Calculated properties

Crystal, Symmetry, Method, Result
PS₂SnY₄, P2/m, r2SCAN, unscreened plasma energy of free electrons 3.62 eV; least unscreened plasma energy over polarisations 3.57 eV; lowest plasmon 16.17 eV; sunlight absorbed by an opaque piece 62 %; daylight through a 10 nm film 48 %; width of hyperbolic range 0.00 eV
Ge₂Rh₃Sr, P6/mmm, r2SCAN, unscreened plasma energy of free electrons 4.94 eV; least unscreened plasma energy over polarisations 2.85 eV; lowest plasmon 4.27 eV; width of clear window above plasmon 0.00 eV; plasmonic quality −ε1/ε2 at 633 nm 0.16; sunlight absorbed by an opaque piece 40 %
Mg₄Si₂Sr, P4₂/mnm, r2SCAN, unscreened plasma energy of free electrons 3.03 eV; least unscreened plasma energy over polarisations 2.70 eV; lowest plasmon 12.60 eV; sunlight absorbed by an opaque piece 46 %; daylight through a 10 nm film 19 %; width of hyperbolic range 0.00 eV
Nb5Ni4As4, I4/m, r2SCAN, unscreened plasma energy of free electrons 2.25 eV; least unscreened plasma energy over polarisations 2.19 eV; lowest plasmon 21.24 eV; sunlight absorbed by an opaque piece 44 %; daylight through a 10 nm film 21 %; width of hyperbolic range 0.00 eV
Al₃LaPd₂, Cmcm, r2SCAN, unscreened plasma energy of free electrons 3.54 eV; least unscreened plasma energy over polarisations 3.23 eV; lowest plasmon 13.38 eV; plasmonic quality −ε1/ε2 at 633 nm 0.02; sunlight absorbed by an opaque piece 44 %; daylight through a 10 nm film 26 %
CuGaSc₄Zn₂, R3̄m, r2SCAN, unscreened plasma energy of free electrons 3.92 eV; lowest plasmon 13.53 eV; sunlight absorbed by an opaque piece 49 %; daylight through a 10 nm film 29 %; width of hyperbolic range 0.00 eV; mean interband ε2 from 800 to 2500 nm 11
BiPd₈Pt₂, C2/m, r2SCAN, unscreened plasma energy of free electrons 3.26 eV; least unscreened plasma energy over polarisations 2.85 eV; lowest plasmon 21.98 eV; plasmonic quality −ε1/ε2 at 633 nm 0.67; sunlight absorbed by an opaque piece 28 %; daylight through a 10 nm film 22 %
Ru3Ge7, Im-3m, r2SCAN, unscreened plasma energy of free electrons 3.08 eV; lowest plasmon 19.65 eV; sunlight absorbed by an opaque piece 48 %; daylight through a 10 nm film 35 %; mean interband ε2 from 800 to 2500 nm 38
In₆LaPt₄, I4̄2m, r2SCAN, unscreened plasma energy of free electrons 2.74 eV; least unscreened plasma energy over polarisations 2.19 eV; lowest plasmon 11.90 eV; sunlight absorbed by an opaque piece 48 %; daylight through a 10 nm film 15 %; width of hyperbolic range 0.03 eV
Ti6PtC4, Cmcm, r2SCAN, unscreened plasma energy of free electrons 3.02 eV; least unscreened plasma energy over polarisations 1.68 eV; lowest plasmon 11.59 eV; sunlight absorbed by an opaque piece 45 %; daylight through a 10 nm film 27 %; width of hyperbolic range 0.00 eV
Co₃GaZr₃, Cmcm, r2SCAN, unscreened plasma energy of free electrons 3.35 eV; least unscreened plasma energy over polarisations 2.43 eV; lowest plasmon 15.70 eV; sunlight absorbed by an opaque piece 39 %; daylight through a 10 nm film 17 %; width of hyperbolic range 0.00 eV
AgBiBr₆Tl, P3̄1c, r²SCAN+rVV10, unscreened plasma energy of free electrons 1.50 eV; least unscreened plasma energy over polarisations 1.42 eV; lowest plasmon 1.00 eV; interband onset 0.36 eV; width of clear window above plasmon 0.00 eV; sunlight absorbed by an opaque piece 82 %
Sc4Ni2PtAu, R-3m, r2SCAN, unscreened plasma energy of free electrons 4.75 eV; lowest plasmon 12.48 eV; plasmonic quality −ε1/ε2 at 633 nm 0.23; sunlight absorbed by an opaque piece 39 %; daylight through a 10 nm film 48 %; width of hyperbolic range 0.00 eV
Zr4Rh, Cc, r2SCAN, unscreened plasma energy of free electrons 2.52 eV; least unscreened plasma energy over polarisations 2.13 eV; lowest plasmon 15.06 eV; plasmonic quality −ε1/ε2 at 633 nm 0.24; sunlight absorbed by an opaque piece 37 %; daylight through a 10 nm film 19 %
CoIrSc₂, P4/mmm, r2SCAN, unscreened plasma energy of free electrons 4.00 eV; least unscreened plasma energy over polarisations 3.61 eV; lowest plasmon 13.45 eV; sunlight absorbed by an opaque piece 46 %; daylight through a 10 nm film 31 %; width of hyperbolic range 0.00 eV
Ca₂Cu₃MgSn₄, P4̄m2, r2SCAN, unscreened plasma energy of free electrons 4.60 eV; least unscreened plasma energy over polarisations 3.26 eV; lowest plasmon 12.90 eV; sunlight absorbed by an opaque piece 43 %; daylight through a 10 nm film 29 %; width of hyperbolic range 0.00 eV
Au₅Ba₂Ga₃, P4̄m2, r2SCAN, unscreened plasma energy of free electrons 4.10 eV; least unscreened plasma energy over polarisations 2.54 eV; lowest plasmon 9.44 eV; plasmonic quality −ε1/ε2 at 633 nm 0.63; sunlight absorbed by an opaque piece 37 %; daylight through a 10 nm film 31 %
Cu₆Ga₅La₃, Immm, r2SCAN, unscreened plasma energy of free electrons 3.31 eV; least unscreened plasma energy over polarisations 2.97 eV; lowest plasmon 13.40 eV; plasmonic quality −ε1/ε2 at 633 nm 0.14; sunlight absorbed by an opaque piece 40 %; daylight through a 10 nm film 24 %
RhAu6Zn12, R-3m, r2SCAN, unscreened plasma energy of free electrons 4.75 eV; least unscreened plasma energy over polarisations 3.68 eV; lowest plasmon 11.36 eV; plasmonic quality −ε1/ε2 at 633 nm 0.39; sunlight absorbed by an opaque piece 30 %; daylight through a 10 nm film 16 %
Ni₂Si₂Zr, I4/mmm, r2SCAN, unscreened plasma energy of free electrons 5.33 eV; least unscreened plasma energy over polarisations 4.67 eV; lowest plasmon 18.60 eV; sunlight absorbed by an opaque piece 46 %; daylight through a 10 nm film 33 %; width of hyperbolic range 0.00 eV
Ca₃Ni₂P₄Zn₂, P3̄m1, r2SCAN, unscreened plasma energy of free electrons 3.33 eV; least unscreened plasma energy over polarisations 0.23 eV; lowest plasmon 15.67 eV; sunlight absorbed by an opaque piece 62 %; daylight through a 10 nm film 55 %; width of hyperbolic range 0.29 eV
AgLi₂Sn₂, I4₁/amd, r2SCAN, unscreened plasma energy of free electrons 4.46 eV; least unscreened plasma energy over polarisations 3.84 eV; lowest plasmon 12.09 eV; sunlight absorbed by an opaque piece 47 %; daylight through a 10 nm film 44 %; width of hyperbolic range 0.00 eV
CoPt, C2/m, r2SCAN, unscreened plasma energy of free electrons 6.07 eV; least unscreened plasma energy over polarisations 5.57 eV; plasmonic quality −ε1/ε2 at 633 nm 0.45; sunlight absorbed by an opaque piece 31 %; daylight through a 10 nm film 17 %; width of hyperbolic range 0.00 eV
FePtRhZn, F4̄3m, r2SCAN, unscreened plasma energy of free electrons 4.84 eV; sunlight absorbed by an opaque piece 43 %; daylight through a 10 nm film 17 %; mean interband ε2 from 800 to 2500 nm 20
CNiZr₃, Cmcm, r2SCAN, unscreened plasma energy of free electrons 2.82 eV; least unscreened plasma energy over polarisations 2.29 eV; lowest plasmon 17.32 eV; plasmonic quality −ε1/ε2 at 633 nm 0.25; sunlight absorbed by an opaque piece 44 %; daylight through a 10 nm film 31 %
NiP₂Y₂, P6₃/mmc, r2SCAN, unscreened plasma energy of free electrons 2.70 eV; least unscreened plasma energy over polarisations 1.77 eV; lowest plasmon 16.74 eV; sunlight absorbed by an opaque piece 58 %; daylight through a 10 nm film 38 %; width of hyperbolic range 0.21 eV
ordered In₀.₇₅Ga₀.₂₅, Cmcm, r2SCAN, unscreened plasma energy of free electrons 8.66 eV; least unscreened plasma energy over polarisations 8.48 eV; lowest plasmon 11.54 eV; plasmonic quality −ε1/ε2 at 633 nm 2.6; sunlight absorbed by an opaque piece 10 %; daylight through a 10 nm film 13 %
Nb8Zn, I4/mmm, r2SCAN, unscreened plasma energy of free electrons 4.96 eV; least unscreened plasma energy over polarisations 3.91 eV; lowest plasmon 11.67 eV; plasmonic quality −ε1/ε2 at 633 nm 0.40; sunlight absorbed by an opaque piece 31 %; daylight through a 10 nm film 18 %
Ca₃Rh₄Sn₄, I4̄3m, r2SCAN, unscreened plasma energy of free electrons 2.50 eV; lowest plasmon 11.65 eV; sunlight absorbed by an opaque piece 48 %; daylight through a 10 nm film 31 %; mean interband ε2 from 800 to 2500 nm 34
Ga₅Mn₂Zr, I4/mmm, r2SCAN, unscreened plasma energy of free electrons 3.75 eV; least unscreened plasma energy over polarisations 2.84 eV; lowest plasmon 15.28 eV; sunlight absorbed by an opaque piece 43 %; daylight through a 10 nm film 17 %; width of hyperbolic range 0.00 eV
Ni₂SbSnTi₂, I4̄2d, r2SCAN, unscreened plasma energy of free electrons 2.80 eV; least unscreened plasma energy over polarisations 2.71 eV; lowest plasmon 16.25 eV; sunlight absorbed by an opaque piece 55 %; daylight through a 10 nm film 19 %; width of hyperbolic range 0.00 eV
AgY, Pnma, r2SCAN, unscreened plasma energy of free electrons 2.98 eV; least unscreened plasma energy over polarisations 2.40 eV; lowest plasmon 11.22 eV; plasmonic quality −ε1/ε2 at 633 nm 0.61; sunlight absorbed by an opaque piece 40 %; daylight through a 10 nm film 41 %